First-principles data

At the PBE level, Cs2PdC2 in P-3m1, trigonal (at 0.5 GPa) shows a volumetric change of -2.253 %.
According to LDA, RuPt2NiSi2 in R-3m, rhombohedral (at 5 GPa) has a volumetric change of -2.775 %.
According to PBE, PbCdS2 in P3m1, trigonal (at 2 GPa) has a volumetric change of -4.639 %.
According to PBEsol, TaSi2CGe2 in P3m1, trigonal (at 12 GPa) (remark: doubtful: the cells may differ in a second way, such as a distortion that only some of them made, so their differences needn't come from the stated change) has a volumetric change of -8.025 %.
According to PBEsol, TlPbClI2 in P4/mmm, tetragonal (at 1.5 GPa) has a volumetric change of -6.043 %.
According to rev-vdW-DF2, AlBN2 in P3m1, trigonal (at 4 GPa) has a volumetric change of -1.761 %.
According to PBEsol, 2H-cuprous aluminate in P6_3/mmc, hexagonal (at 4 GPa) has a volumetric change of -2.184 %.
At the PBE level, HgCuAs in P4/nmm, tetragonal (at 6 GPa) shows a volumetric change of -6.962 %.